Relaxed structures from a DFT study of Rh(hfac)(CO)2 adsorbed on Rh(111) precovered with 0.6 hfac per nm²

They can include metastable forms and reference structures, such as a clean host or a free molecule. Learned potentials proposed many of the starting structures, and made any amorphous part.

A slab (C5F6HO2Rh100), relaxed in rev-vdW-DF2 with the first 50 atoms held:
114
Lattice="13.4753 0 0 -6.7377 11.67 0 0 0 27.5" pbc="T T F"
Rh 0 1.556 6
Rh 2.695 1.556 6
Rh 5.39 1.556 6
Rh 8.085 1.556 6
Rh 10.78 1.556 6
Rh -1.347 3.89 6
Rh 1.348 3.89 6
Rh 4.043 3.89 6
Rh 6.738 3.89 6
Rh 9.433 3.89 6
Rh -2.695 6.224 6
Rh 0 6.224 6
Rh 2.695 6.224 6
Rh 5.39 6.224 6
Rh 8.085 6.224 6
Rh -4.043 8.558 6
Rh -1.347 8.558 6
Rh 1.348 8.558 6
Rh 4.043 8.558 6
Rh 6.738 8.558 6
Rh -5.39 10.892 6
Rh -2.695 10.892 6
Rh 0 10.892 6
Rh 2.695 10.892 6
Rh 5.39 10.892 6
Rh 1.348 0.778 8.2
Rh 4.043 0.778 8.2
Rh 6.738 0.778 8.2
Rh 9.433 0.778 8.2
Rh 12.128 0.778 8.2
Rh 0 3.112 8.2
Rh 2.695 3.112 8.2
Rh 5.39 3.112 8.2
Rh 8.085 3.112 8.2
Rh 10.78 3.112 8.2
Rh -1.347 5.446 8.2
Rh 1.348 5.446 8.2
Rh 4.043 5.446 8.2
Rh 6.738 5.446 8.2
Rh 9.433 5.446 8.2
Rh -2.695 7.78 8.2
Rh 0 7.78 8.2
Rh 2.695 7.78 8.2
Rh 5.39 7.78 8.2
Rh 8.085 7.78 8.2
Rh -4.043 10.114 8.2
Rh -1.347 10.114 8.2
Rh 1.348 10.114 8.2
Rh 4.043 10.114 8.2
Rh 6.738 10.114 8.2
Rh -1.348 2.334 10.356
Rh 1.348 2.335 10.353
Rh 4.042 2.334 10.354
Rh 6.735 2.335 10.356
Rh 9.433 2.331 10.355
Rh -2.697 4.67 10.357
Rh 0 4.673 10.355
Rh 2.699 4.676 10.357
Rh 5.388 4.685 10.386
Rh 8.082 4.67 10.358
Rh -1.348 7.006 10.356
Rh 1.353 7.008 10.359
Rh 4.046 7.01 10.375
Rh 6.718 6.993 10.374
Rh 9.426 7.003 10.357
Rh -2.699 9.337 10.36
Rh 0.009 9.338 10.36
Rh 2.721 9.32 10.398
Rh 5.391 9.328 10.365
Rh 8.08 9.329 10.355
Rh -4.072 11.653 10.4
Rh -1.353 11.667 10.358
Rh 1.359 11.662 10.362
Rh 4.06 11.653 10.393
Rh 6.738 11.665 10.35
Rh 0.008 1.612 12.515
Rh 2.701 1.57 12.528
Rh 5.392 1.553 12.526
Rh 8.083 1.558 12.528
Rh 10.768 1.581 12.525
Rh -1.352 3.903 12.524
Rh 1.349 3.898 12.522
Rh 4.037 3.87 12.523
Rh 6.748 3.872 12.524
Rh 9.435 3.89 12.529
Rh -2.693 6.224 12.525
Rh -0.009 6.228 12.522
Rh 2.665 6.214 12.52
Rh 8.104 6.215 12.524
Rh 6.783 8.538 12.548
Rh -4.011 8.552 12.522
Rh -1.338 8.565 12.529
Rh 1.334 8.567 12.533
Rh -2.698 10.894 12.53
Rh -0.004 10.896 12.528
Rh 2.69 10.906 12.531
Rh 5.397 6.21 12.587
Rh -5.407 10.905 12.602
Rh 5.391 10.977 12.554
Rh 4.056 8.569 12.754
O 6.647 10.611 14.249
C 6.444 9.247 14.465
O 5.06 6.507 14.57
C 4.987 8.957 14.669
C 4.415 7.644 14.762
H 4.437 9.764 15.168
F 2.447 6.4 15.333
F -4.813 9.185 15.38
C 7.387 8.759 15.579
F 7.418 7.419 15.696
C 3.196 7.478 15.684
F 2.381 8.56 15.692
F 6.986 9.264 16.775
F 3.616 7.276 16.952

A slab (C5F6HO2Rh100), relaxed in rev-vdW-DF2 with the first 50 atoms held:
114
Lattice="13.4753 0 0 -6.7377 11.67 0 0 0 27.5" pbc="T T F"
Rh 0 1.556 6
Rh 2.695 1.556 6
Rh 5.39 1.556 6
Rh 8.085 1.556 6
Rh 10.78 1.556 6
Rh -1.347 3.89 6
Rh 1.348 3.89 6
Rh 4.043 3.89 6
Rh 6.738 3.89 6
Rh 9.433 3.89 6
Rh -2.695 6.224 6
Rh 0 6.224 6
Rh 2.695 6.224 6
Rh 5.39 6.224 6
Rh 8.085 6.224 6
Rh -4.043 8.558 6
Rh -1.347 8.558 6
Rh 1.348 8.558 6
Rh 4.043 8.558 6
Rh 6.738 8.558 6
Rh -5.39 10.892 6
Rh -2.695 10.892 6
Rh 0 10.892 6
Rh 2.695 10.892 6
Rh 5.39 10.892 6
Rh 1.348 0.778 8.2
Rh 4.043 0.778 8.2
Rh 6.738 0.778 8.2
Rh 9.433 0.778 8.2
Rh 12.128 0.778 8.2
Rh 0 3.112 8.2
Rh 2.695 3.112 8.2
Rh 5.39 3.112 8.2
Rh 8.085 3.112 8.2
Rh 10.78 3.112 8.2
Rh -1.347 5.446 8.2
Rh 1.348 5.446 8.2
Rh 4.043 5.446 8.2
Rh 6.738 5.446 8.2
Rh 9.433 5.446 8.2
Rh -2.695 7.78 8.2
Rh 0 7.78 8.2
Rh 2.695 7.78 8.2
Rh 5.39 7.78 8.2
Rh 8.085 7.78 8.2
Rh -4.043 10.114 8.2
Rh -1.347 10.114 8.2
Rh 1.348 10.114 8.2
Rh 4.043 10.114 8.2
Rh 6.738 10.114 8.2
Rh 0 0.003 10.357
Rh 2.697 0.002 10.358
Rh 5.389 0.006 10.358
Rh 8.08 0.006 10.357
Rh 10.777 0.004 10.355
Rh -1.348 2.337 10.356
Rh 1.352 2.337 10.36
Rh 4.048 2.335 10.353
Rh 6.735 2.348 10.379
Rh 9.427 2.338 10.362
Rh 0.004 4.669 10.36
Rh 2.704 4.662 10.369
Rh 5.393 4.663 10.361
Rh 8.069 4.66 10.38
Rh 10.771 4.668 10.36
Rh -1.35 6.998 10.359
Rh 1.373 6.987 10.402
Rh 4.046 6.997 10.356
Rh 6.726 6.983 10.395
Rh 9.399 6.985 10.396
Rh -2.7 9.327 10.356
Rh -0.001 9.332 10.356
Rh 2.691 9.338 10.355
Rh 5.388 9.338 10.355
Rh 8.083 9.334 10.353
Rh 2.693 1.549 12.527
Rh 5.383 1.519 12.516
Rh 8.087 1.541 12.528
Rh -0.001 1.558 12.525
Rh 10.785 1.556 12.523
Rh -1.346 3.895 12.526
Rh 1.324 3.881 12.525
Rh 9.459 3.878 12.522
Rh -2.692 6.231 12.526
Rh -0.001 6.225 12.531
Rh 5.374 6.323 12.528
Rh -4.039 8.572 12.528
Rh -1.348 8.559 12.526
Rh 1.338 8.574 12.529
Rh 4.029 8.622 12.517
Rh 6.744 8.609 12.52
Rh -5.387 10.902 12.528
Rh -2.7 10.882 12.527
Rh -0.002 10.882 12.528
Rh 2.688 10.905 12.528
Rh 5.392 10.912 12.525
Rh 4.012 3.861 12.581
Rh 8.061 6.236 12.613
Rh 2.711 6.25 12.601
Rh 6.73 3.848 12.692
O 4.204 5.95 14.28
C 4.355 4.607 14.51
O 7.255 5.948 14.511
C 5.704 4.016 14.643
C 7.006 4.653 14.682
H 5.678 3.035 15.126
F 9.315 4.239 15.237
F 2.109 4.524 15.37
C 8.032 3.969 15.606
C 3.38 4.117 15.594
F 7.902 2.62 15.651
F 3.37 2.764 15.696
F 3.746 4.608 16.804
F 7.88 4.433 16.865

A slab (C5F6HO2Rh100), relaxed in rev-vdW-DF2 with the first 50 atoms held:
114
Lattice="13.4753 0 0 -6.7377 11.67 0 0 0 27.5" pbc="T T F"
Rh 0 1.556 6
Rh 2.695 1.556 6
Rh 5.39 1.556 6
Rh 8.085 1.556 6
Rh 10.78 1.556 6
Rh -1.347 3.89 6
Rh 1.348 3.89 6
Rh 4.043 3.89 6
Rh 6.738 3.89 6
Rh 9.433 3.89 6
Rh -2.695 6.224 6
Rh 0 6.224 6
Rh 2.695 6.224 6
Rh 5.39 6.224 6
Rh 8.085 6.224 6
Rh -4.043 8.558 6
Rh -1.347 8.558 6
Rh 1.348 8.558 6
Rh 4.043 8.558 6
Rh 6.738 8.558 6
Rh -5.39 10.892 6
Rh -2.695 10.892 6
Rh 0 10.892 6
Rh 2.695 10.892 6
Rh 5.39 10.892 6
Rh 1.348 0.778 8.2
Rh 4.043 0.778 8.2
Rh 6.738 0.778 8.2
Rh 9.433 0.778 8.2
Rh 12.128 0.778 8.2
Rh 0 3.112 8.2
Rh 2.695 3.112 8.2
Rh 5.39 3.112 8.2
Rh 8.085 3.112 8.2
Rh 10.78 3.112 8.2
Rh -1.347 5.446 8.2
Rh 1.348 5.446 8.2
Rh 4.043 5.446 8.2
Rh 6.738 5.446 8.2
Rh 9.433 5.446 8.2
Rh -2.695 7.78 8.2
Rh 0 7.78 8.2
Rh 2.695 7.78 8.2
Rh 5.39 7.78 8.2
Rh 8.085 7.78 8.2
Rh -4.043 10.114 8.2
Rh -1.347 10.114 8.2
Rh 1.348 10.114 8.2
Rh 4.043 10.114 8.2
Rh 6.738 10.114 8.2
Rh -1.339 2.332 10.355
Rh 1.365 2.321 10.389
Rh 4.026 2.324 10.382
Rh 6.731 2.33 10.354
Rh 9.435 2.334 10.353
Rh -2.692 4.678 10.359
Rh 0.002 4.667 10.361
Rh 2.694 4.666 10.359
Rh 5.389 4.663 10.358
Rh 8.091 4.674 10.357
Rh -4.04 7.021 10.374
Rh -1.35 7.023 10.384
Rh 1.344 7.003 10.359
Rh 4.042 7.001 10.358
Rh 6.74 7.003 10.356
Rh -5.382 9.337 10.361
Rh -2.701 9.34 10.358
Rh -0.024 9.329 10.392
Rh 2.689 9.333 10.359
Rh 5.394 9.335 10.361
Rh -6.726 11.661 10.374
Rh -4.046 11.668 10.352
Rh -1.365 11.661 10.381
Rh 1.337 11.661 10.358
Rh 4.044 11.667 10.355
Rh -0.014 1.562 12.527
Rh 5.438 1.595 12.521
Rh 8.102 1.559 12.521
Rh 10.783 1.553 12.524
Rh -1.345 3.878 12.525
Rh 1.347 3.899 12.529
Rh 4.051 3.909 12.53
Rh 6.753 3.9 12.524
Rh 9.435 3.88 12.524
Rh -2.693 6.187 12.526
Rh 0.014 6.208 12.53
Rh 2.699 6.226 12.528
Rh 5.389 6.219 12.526
Rh 8.079 6.215 12.527
Rh 6.726 8.536 12.524
Rh 1.362 8.554 12.527
Rh 4.04 8.556 12.529
Rh -5.446 10.881 12.531
Rh 0.033 10.902 12.529
Rh 2.704 10.892 12.527
Rh 5.377 10.889 12.529
Rh 2.705 1.559 12.622
Rh -4.038 8.524 12.612
Rh -1.349 8.542 12.605
Rh -2.667 10.953 12.597
C -3.746 10.253 14.432
O -1.992 8.53 14.544
O 2.946 0.977 14.564
C -3.283 8.856 14.607
H -4.83 10.389 14.639
C -3.036 11.542 14.595
F 5.437 1.273 15.421
F -0.877 10.805 15.449
F -3.821 6.714 15.538
C 4.874 0.046 15.578
C -4.023 8.042 15.681
F 8.112 8.265 15.665
F -2.326 11.642 16.846
F -3.573 8.39 16.91

A slab (C12F12H2O6Rh101), relaxed in rev-vdW-DF2 with the first 50 atoms held:
133
Lattice="13.4753 0 0 -6.7377 11.67 0 0 0 25" pbc="T T F"
Rh 0 1.556 6
Rh 2.695 1.556 6
Rh 5.39 1.556 6
Rh 8.085 1.556 6
Rh 10.78 1.556 6
Rh -1.347 3.89 6
Rh 1.348 3.89 6
Rh 4.043 3.89 6
Rh 6.738 3.89 6
Rh 9.433 3.89 6
Rh -2.695 6.224 6
Rh 0 6.224 6
Rh 2.695 6.224 6
Rh 5.39 6.224 6
Rh 8.085 6.224 6
Rh -4.043 8.558 6
Rh -1.347 8.558 6
Rh 1.348 8.558 6
Rh 4.043 8.558 6
Rh 6.738 8.558 6
Rh -5.39 10.892 6
Rh -2.695 10.892 6
Rh 0 10.892 6
Rh 2.695 10.892 6
Rh 5.39 10.892 6
Rh 1.348 0.778 8.2
Rh 4.043 0.778 8.2
Rh 6.738 0.778 8.2
Rh 9.433 0.778 8.2
Rh 12.128 0.778 8.2
Rh 0 3.112 8.2
Rh 2.695 3.112 8.2
Rh 5.39 3.112 8.2
Rh 8.085 3.112 8.2
Rh 10.78 3.112 8.2
Rh -1.347 5.446 8.2
Rh 1.348 5.446 8.2
Rh 4.043 5.446 8.2
Rh 6.738 5.446 8.2
Rh 9.433 5.446 8.2
Rh -2.695 7.78 8.2
Rh 0 7.78 8.2
Rh 2.695 7.78 8.2
Rh 5.39 7.78 8.2
Rh 8.085 7.78 8.2
Rh -4.043 10.114 8.2
Rh -1.347 10.114 8.2
Rh 1.348 10.114 8.2
Rh 4.043 10.114 8.2
Rh 6.738 10.114 8.2
Rh -2.684 9.335 10.334
Rh 8.073 9.338 10.331
Rh -1.345 2.331 10.356
Rh 1.351 2.322 10.352
Rh 4.047 2.32 10.356
Rh 6.737 2.332 10.357
Rh 9.434 2.342 10.352
Rh -2.695 4.688 10.366
Rh 0.001 4.673 10.352
Rh 2.698 4.68 10.362
Rh 5.392 4.677 10.357
Rh 8.088 4.683 10.355
Rh -4.04 6.997 10.359
Rh -1.358 7.005 10.386
Rh 1.346 7.017 10.357
Rh 4.045 7.024 10.379
Rh 6.748 7.003 10.381
Rh -0.012 9.334 10.434
Rh 2.693 9.347 10.367
Rh 5.387 9.334 10.377
Rh -6.716 11.649 10.402
Rh -1.342 11.643 10.436
Rh -4.035 11.662 10.371
Rh 1.347 11.662 10.376
Rh 4.038 11.664 10.375
Rh -4.064 8.567 12.37
Rh 0.004 1.58 12.53
Rh 2.692 1.588 12.522
Rh 5.398 1.595 12.532
Rh 8.082 1.62 12.508
Rh 10.799 1.59 12.521
Rh -1.34 3.882 12.521
Rh 1.351 3.874 12.518
Rh 4.048 3.889 12.521
Rh 6.732 3.918 12.521
Rh 9.436 3.884 12.503
Rh 0.008 6.179 12.509
Rh 2.688 6.195 12.53
Rh 5.383 6.224 12.526
Rh 1.322 8.496 12.518
Rh 6.701 8.557 12.546
Rh 5.387 10.915 12.523
Rh -1.379 8.548 12.607
Rh 0.041 10.893 12.622
Rh -2.693 6.21 12.707
Rh 8.077 6.256 12.658
Rh 4.016 8.559 12.67
Rh -5.427 10.896 12.739
Rh -2.664 10.929 12.703
Rh 2.731 10.974 12.666
O 1.851 8.161 14.427
C 3.037 8.765 14.606
Rh -3.955 9.573 14.633
O 0.636 10.761 14.588
C 9.815 6.189 14.685
C -2.406 6.899 14.748
O -2.232 8.234 14.711
C 3.067 10.24 14.657
C -5.55 10.835 14.706
C -2.645 11.119 14.673
C 1.903 11.104 14.711
C 8.452 6.732 14.788
H 9.884 5.154 15.03
O 8.174 8.015 15.007
H 3.973 10.656 15.109
F 7.957 1.686 15.205
F -0.072 6.527 15.209
O 4.546 0.088 15.546
F 10.076 1.223 15.514
F 7.775 4.505 15.473
F 6.25 6.062 15.492
C 8.823 0.702 15.571
F -1.43 4.861 15.598
C -1.329 6.215 15.607
O -6.187 11.238 15.608
C 7.56 5.835 15.679
F 3.785 6.76 15.655
C 3.809 8.103 15.757
F 5.092 8.526 15.816
F 8.565 0.405 16.859
F -1.458 6.624 16.885
F 3.226 8.428 16.941
F 7.839 6.079 16.982

A slab (C12F12H2O6Rh101), relaxed in rev-vdW-DF2 with the first 50 atoms held:
133
Lattice="13.4753 0 0 -6.7377 11.67 0 0 0 25" pbc="T T F"
Rh 0 1.556 6
Rh 2.695 1.556 6
Rh 5.39 1.556 6
Rh 8.085 1.556 6
Rh 10.78 1.556 6
Rh -1.347 3.89 6
Rh 1.348 3.89 6
Rh 4.043 3.89 6
Rh 6.738 3.89 6
Rh 9.433 3.89 6
Rh -2.695 6.224 6
Rh 0 6.224 6
Rh 2.695 6.224 6
Rh 5.39 6.224 6
Rh 8.085 6.224 6
Rh -4.043 8.558 6
Rh -1.347 8.558 6
Rh 1.348 8.558 6
Rh 4.043 8.558 6
Rh 6.738 8.558 6
Rh -5.39 10.892 6
Rh -2.695 10.892 6
Rh 0 10.892 6
Rh 2.695 10.892 6
Rh 5.39 10.892 6
Rh 1.348 0.778 8.2
Rh 4.043 0.778 8.2
Rh 6.738 0.778 8.2
Rh 9.433 0.778 8.2
Rh 12.128 0.778 8.2
Rh 0 3.112 8.2
Rh 2.695 3.112 8.2
Rh 5.39 3.112 8.2
Rh 8.085 3.112 8.2
Rh 10.78 3.112 8.2
Rh -1.347 5.446 8.2
Rh 1.348 5.446 8.2
Rh 4.043 5.446 8.2
Rh 6.738 5.446 8.2
Rh 9.433 5.446 8.2
Rh -2.695 7.78 8.2
Rh 0 7.78 8.2
Rh 2.695 7.78 8.2
Rh 5.39 7.78 8.2
Rh 8.085 7.78 8.2
Rh -4.043 10.114 8.2
Rh -1.347 10.114 8.2
Rh 1.348 10.114 8.2
Rh 4.043 10.114 8.2
Rh 6.738 10.114 8.2
Rh 1.349 2.343 10.345
Rh 12.12 2.337 10.341
Rh -1.339 6.996 10.349
Rh 6.739 11.664 10.316
Rh 4.019 2.313 10.383
Rh 6.733 2.322 10.354
Rh 9.444 2.319 10.364
Rh -2.674 4.652 10.374
Rh 0.004 4.688 10.423
Rh 2.669 4.659 10.391
Rh 5.375 4.66 10.35
Rh 8.091 4.661 10.353
Rh -4.035 6.995 10.357
Rh 1.351 7.003 10.361
Rh 4.037 7.009 10.357
Rh 6.737 7.007 10.352
Rh -5.387 9.346 10.373
Rh -2.674 9.327 10.385
Rh 0.01 9.337 10.363
Rh 2.694 9.356 10.378
Rh 5.387 9.355 10.388
Rh -4.037 11.667 10.388
Rh -1.329 11.654 10.389
Rh 1.348 11.663 10.375
Rh 4.036 11.657 10.413
Rh -0.012 1.548 12.359
Rh 5.381 1.562 12.523
Rh 8.071 1.591 12.514
Rh 10.78 1.578 12.549
Rh 4.07 3.893 12.516
Rh 6.735 3.896 12.514
Rh 9.423 3.884 12.521
Rh -2.729 6.183 12.517
Rh 2.714 6.214 12.524
Rh 5.393 6.213 12.519
Rh 8.075 6.207 12.52
Rh -4.053 8.518 12.52
Rh -1.415 8.514 12.545
Rh 4.044 8.529 12.53
Rh 6.735 8.504 12.527
Rh -2.685 10.88 12.517
Rh 2.68 1.567 12.607
Rh -0.012 6.268 12.587
Rh 1.38 8.543 12.581
Rh 2.686 10.883 12.591
Rh -1.348 3.858 12.664
Rh 1.36 3.896 12.735
Rh -5.364 10.831 12.678
Rh -0.008 10.899 12.715
Rh 5.399 10.865 12.73
O -0.515 7.686 14.263
C 0.535 8.567 14.498
Rh 0.129 0.495 14.608
C 0.036 9.972 14.639
C -5.203 10.698 14.634
O 2.242 10.996 14.579
O 1.795 1.818 14.723
C 0.359 3.862 14.727
C 5.377 10.77 14.706
C 0.932 11.087 14.737
C 1.62 3.154 14.766
C -1.001 3.292 14.789
O 12.216 1.993 14.962
H 0.41 4.893 15.09
H -0.943 10.067 15.126
F 7.88 1.747 15.256
F 3.948 3.263 15.338
F 2.72 7.913 15.384
F 10.225 3.723 15.508
F 2.814 5.117 15.514
F -1.898 5.444 15.459
O -4.633 10.154 15.507
C 7.249 0.598 15.624
F 5.914 0.833 15.592
C 2.727 3.776 15.634
O 4.897 10.22 15.622
C -1.966 4.107 15.681
C 1.415 8.088 15.696
F 0.949 6.914 16.18
F 1.369 8.98 16.713
F 7.591 0.35 16.903
F 2.48 3.496 16.934
F -1.655 3.905 16.984

A slab (C12F12H2O6Rh101), relaxed in rev-vdW-DF2 with the first 50 atoms held:
133
Lattice="13.4753 0 0 -6.7377 11.67 0 0 0 25" pbc="T T F"
Rh 0 1.556 6
Rh 2.695 1.556 6
Rh 5.39 1.556 6
Rh 8.085 1.556 6
Rh 10.78 1.556 6
Rh -1.347 3.89 6
Rh 1.348 3.89 6
Rh 4.043 3.89 6
Rh 6.738 3.89 6
Rh 9.433 3.89 6
Rh -2.695 6.224 6
Rh 0 6.224 6
Rh 2.695 6.224 6
Rh 5.39 6.224 6
Rh 8.085 6.224 6
Rh -4.043 8.558 6
Rh -1.347 8.558 6
Rh 1.348 8.558 6
Rh 4.043 8.558 6
Rh 6.738 8.558 6
Rh -5.39 10.892 6
Rh -2.695 10.892 6
Rh 0 10.892 6
Rh 2.695 10.892 6
Rh 5.39 10.892 6
Rh 1.348 0.778 8.2
Rh 4.043 0.778 8.2
Rh 6.738 0.778 8.2
Rh 9.433 0.778 8.2
Rh 12.128 0.778 8.2
Rh 0 3.112 8.2
Rh 2.695 3.112 8.2
Rh 5.39 3.112 8.2
Rh 8.085 3.112 8.2
Rh 10.78 3.112 8.2
Rh -1.347 5.446 8.2
Rh 1.348 5.446 8.2
Rh 4.043 5.446 8.2
Rh 6.738 5.446 8.2
Rh 9.433 5.446 8.2
Rh -2.695 7.78 8.2
Rh 0 7.78 8.2
Rh 2.695 7.78 8.2
Rh 5.39 7.78 8.2
Rh 8.085 7.78 8.2
Rh -4.043 10.114 8.2
Rh -1.347 10.114 8.2
Rh 1.348 10.114 8.2
Rh 4.043 10.114 8.2
Rh 6.738 10.114 8.2
Rh 9.431 2.332 10.348
Rh 5.389 9.334 10.35
Rh 1.345 11.667 10.348
Rh 2.706 0.004 10.376
Rh 5.394 -0.001 10.357
Rh -1.344 2.33 10.355
Rh 1.354 2.333 10.366
Rh 4.032 2.332 10.382
Rh 6.732 2.328 10.372
Rh 0.011 4.675 10.357
Rh 2.71 4.697 10.403
Rh 5.397 4.659 10.364
Rh 8.062 4.653 10.399
Rh 10.777 4.67 10.354
Rh -4.036 7.007 10.357
Rh -1.344 7.013 10.362
Rh 1.353 7.015 10.374
Rh 4.041 7.016 10.395
Rh 6.744 6.997 10.352
Rh -5.377 9.343 10.352
Rh 0.015 9.328 10.372
Rh 2.694 9.333 10.359
Rh -2.685 9.363 10.382
Rh 4.035 11.663 10.364
Rh 6.718 11.656 10.396
Rh 5.41 1.535 12.5
Rh 8.126 1.538 12.505
Rh -0.019 1.561 12.519
Rh 10.793 1.575 12.518
Rh -1.342 3.892 12.519
Rh 1.345 3.905 12.515
Rh 4.031 3.906 12.526
Rh 9.473 3.893 12.52
Rh -2.687 6.227 12.524
Rh -0.029 6.211 12.524
Rh 5.444 6.212 12.52
Rh 8.121 6.244 12.533
Rh 4.138 8.532 12.52
Rh 6.803 8.54 12.514
Rh -4.018 8.575 12.534
Rh -1.357 8.568 12.529
Rh -5.385 10.865 12.518
Rh 0.004 10.884 12.502
Rh 2.72 6.243 12.593
Rh 2.693 10.918 12.584
Rh 5.403 10.863 12.591
Rh 2.627 1.557 12.658
Rh 1.32 8.57 12.695
Rh -2.663 10.952 12.716
Rh 6.792 3.878 12.778
O 4.392 9.701 14.288
O 5.216 1.294 14.537
O 2.89 7.049 14.493
C 3.148 10.23 14.513
C 4.21 0.328 14.613
C 7.201 3.539 14.619
C 2.82 0.857 14.704
C 1.885 7.9 14.681
C 1.969 9.345 14.653
H 2.073 0.07 14.875
Rh 5.106 3.369 14.89
H 1.13 9.845 15.141
F 0.415 6.065 15.19
F 10.9 0.571 15.361
C 2.504 2.066 15.407
C 5.144 5.136 15.406
F 0.204 1.309 15.483
O 7.976 3.417 15.496
C 0.8 7.308 15.599
C 3.189 11.329 15.59
F 8.748 0.322 15.68
F -0.316 8.061 15.682
F -0.882 10.661 15.716
O 3.259 3.017 15.764
F 0.583 3.433 15.831
F -2.958 9.954 15.798
C -2.173 11.054 15.769
O 5.244 6.185 15.867
C 1.083 2.199 16.009
F 1.299 7.171 16.847
F 3.437 10.779 16.804
F 4.398 0.026 16.96
F 1.159 1.958 17.335

A slab (C12F12H2O6Rh101), relaxed in rev-vdW-DF2 with the first 50 atoms held:
133
Lattice="13.4753 0 0 -6.7377 11.67 0 0 0 25" pbc="T T F"
Rh 0 1.556 6
Rh 2.695 1.556 6
Rh 5.39 1.556 6
Rh 8.085 1.556 6
Rh 10.78 1.556 6
Rh -1.347 3.89 6
Rh 1.348 3.89 6
Rh 4.043 3.89 6
Rh 6.738 3.89 6
Rh 9.433 3.89 6
Rh -2.695 6.224 6
Rh 0 6.224 6
Rh 2.695 6.224 6
Rh 5.39 6.224 6
Rh 8.085 6.224 6
Rh -4.043 8.558 6
Rh -1.347 8.558 6
Rh 1.348 8.558 6
Rh 4.043 8.558 6
Rh 6.738 8.558 6
Rh -5.39 10.892 6
Rh -2.695 10.892 6
Rh 0 10.892 6
Rh 2.695 10.892 6
Rh 5.39 10.892 6
Rh 1.348 0.778 8.2
Rh 4.043 0.778 8.2
Rh 6.738 0.778 8.2
Rh 9.433 0.778 8.2
Rh 12.128 0.778 8.2
Rh 0 3.112 8.2
Rh 2.695 3.112 8.2
Rh 5.39 3.112 8.2
Rh 8.085 3.112 8.2
Rh 10.78 3.112 8.2
Rh -1.347 5.446 8.2
Rh 1.348 5.446 8.2
Rh 4.043 5.446 8.2
Rh 6.738 5.446 8.2
Rh 9.433 5.446 8.2
Rh -2.695 7.78 8.2
Rh 0 7.78 8.2
Rh 2.695 7.78 8.2
Rh 5.39 7.78 8.2
Rh 8.085 7.78 8.2
Rh -4.043 10.114 8.2
Rh -1.347 10.114 8.2
Rh 1.348 10.114 8.2
Rh 4.043 10.114 8.2
Rh 6.738 10.114 8.2
Rh 4.048 6.999 10.343
Rh 0.004 9.338 10.349
Rh 2.698 0 10.378
Rh 1.351 2.327 10.368
Rh 4.032 2.322 10.381
Rh 6.733 2.323 10.372
Rh 9.431 2.329 10.351
Rh 12.126 2.325 10.358
Rh 5.398 4.649 10.363
Rh 8.062 4.65 10.397
Rh 0.008 4.669 10.356
Rh 2.706 4.688 10.405
Rh 10.776 4.669 10.353
Rh -4.039 7.006 10.359
Rh -1.347 7.012 10.358
Rh 1.351 7.01 10.366
Rh 6.742 6.995 10.351
Rh -5.385 9.339 10.351
Rh 2.694 9.335 10.361
Rh 5.374 9.337 10.391
Rh -2.691 9.362 10.383
Rh -1.345 11.666 10.358
Rh 1.359 11.663 10.372
Rh 4.028 11.66 10.379
Rh 6.711 11.651 10.394
Rh 5.409 1.531 12.5
Rh 8.116 1.542 12.508
Rh -0.019 1.56 12.516
Rh 10.788 1.58 12.524
Rh -1.342 3.893 12.52
Rh 1.343 3.909 12.52
Rh 4.028 3.895 12.526
Rh 9.471 3.894 12.519
Rh -2.684 6.228 12.525
Rh -0.023 6.209 12.522
Rh 5.45 6.194 12.512
Rh 8.122 6.246 12.532
Rh 4.122 8.491 12.502
Rh 6.785 8.537 12.517
Rh -4.022 8.571 12.535
Rh -1.346 8.559 12.526
Rh -5.394 10.858 12.517
Rh -0.002 10.871 12.501
Rh 2.733 6.229 12.578
Rh 1.316 8.527 12.605
Rh 5.383 10.857 12.619
Rh 2.623 1.552 12.66
Rh -2.667 10.95 12.716
Rh 2.666 10.887 12.692
Rh 6.79 3.875 12.773
O 3.298 7.65 14.248
O 5.217 1.297 14.538
C 2.185 8.399 14.517
O 4.724 10.365 14.534
C 4.209 0.331 14.614
C 7.194 3.634 14.628
C 2.286 9.865 14.649
C 2.819 0.859 14.709
C 3.455 10.731 14.688
H 2.071 0.072 14.881
Rh 5.1 3.375 14.888
H 1.405 10.297 15.131
F 10.817 1.333 15.209
C 2.502 2.072 15.402
C 5.076 5.139 15.411
F 1.26 6.378 15.414
F 0.198 1.333 15.459
O 7.965 3.606 15.514
C 10.034 0.29 15.606
C 1.355 7.713 15.618
F 8.76 0.745 15.67
F 0.586 3.469 15.736
F 0.103 8.205 15.715
F -0.885 10.627 15.672
O 3.262 3.015 15.77
F -2.971 9.964 15.802
C -2.165 11.048 15.758
O 5.101 6.184 15.893
C 1.071 2.235 15.97
F 1.959 7.891 16.821
F 3.68 11.639 16.859
F 4.448 0.019 16.954
F 1.116 2.044 17.305
